Calculated properties

| compound | symmetry | system | theory | remark | result | experimental value |
|---|---|---|---|---|---|---|
| Pd<sub>2</sub>SnSe<sub>3</sub>(0001) surface | #164 | 10.0 Å film | r2SCAN | - | surface energy 0.32 J/m2 | - |
| chalcopyrite cadmium silicon arsenide | - | substitutional Ir impurity at the Si site (IrSi), 1 in 8 | PBEsol | - | calculated gap between filled and empty levels 0.000 eV; calculated widest gap near the Fermi level 0.210 eV | undoped CdSiAs2 (chalcopyrite, I-42d): band gap = 1.55 eV |
| NiSbO<sub>2</sub>(001) surface | #20 | 9.8 Å film | HSE06 | doubtful | calculated band gap 0.41 eV | - |
| CaPtZnAl2 | I4mm | Au substituting for Zn, 1 in 9 | PBEsol | - | substitution energy -0.90 eV | - |